compound & symmetry & case & theory & remark & result \\
\hline
Mn2CdSi (manganese cadmium silicide) & P4/mmm, #123 & (110) surface plane, t_film = 5.8 Å & DFT (PBEsol) & - & density of states within about 0.2 eV of the Fermi level 0.857 states/eV per atom; spin polarisation near the Fermi level -22.71 %; largest spin moment on one atom 2.826 μB \\
L12 LuGa3 & - & - & DFT (PBEsol) & doubtful & density of states within about 0.2 eV of the Fermi level 0.383 states/eV per atom \\
Ti2CN & R-3m & (10-10) surface, 4.3 Å film & DFT (PBEsol) & - & density of states within about 0.2 eV of the Fermi level 0.564 states/eV per atom \\
(010)-oriented ordered NiP0.5As0.5 surface & C2/m, #12 & t_film = 5.2 Å & RPBE & - & density of states within about 0.2 eV of the Fermi level 0.673 states/eV per atom \\
(010)-oriented titanium monosilicide surface & Cmmm, #65 & t_film = 6.2 Å & revPBE & - & density of states within about 0.2 eV of the Fermi level 0.748 states/eV per atom \\
(11-20)-oriented intermetallic FeCo5 surface & P-6m2, #187 & t_film = 6.1 Å & r2SCAN meta-GGA & - & density of states within about 0.2 eV of the Fermi level 0.764 states/eV per atom; largest spin moment on one atom 3.074 μB \\
HfZrCN & P4/mmm & (110) surface, 9.2 Å film & RPBE & - & density of states within about 0.2 eV of the Fermi level 0.200 states/eV per atom \\
(100)-oriented ordered Hf0.5Ti0.5Si surface & Pmn2_1, #31 & t_film = 5.5 Å & PW91 & - & density of states within about 0.2 eV of the Fermi level 0.531 states/eV per atom \\
NiIrSi2 & Pmn21 & (100) surface, 6.9 Å film & DFT (PBEsol) & - & density of states within about 0.2 eV of the Fermi level 0.548 states/eV per atom \\
FeCoNi & Imm2 & (010) surface, 3.5 Å film & DFT-LDA & - & density of states within about 0.2 eV of the Fermi level 1.617 states/eV per atom; spin polarisation near the Fermi level -59.26 %; largest spin moment on one atom 2.577 μB \\
I1 Mo1 P1 & P6_3mc, #186 & two-dimensional (2D) nanosheet, thickness of 2 layers & r2SCAN meta-GGA & - & density of states within about 0.2 eV of the Fermi level 0.489 states/eV per atom \\
cadmium monoxide & - & thin (001)-oriented layer, approximately 12 Å thick, with Cu on the outermost Cd sites & DFT (PBE) & - & density of states within about 0.2 eV of the Fermi level 0.704 states/eV per atom \\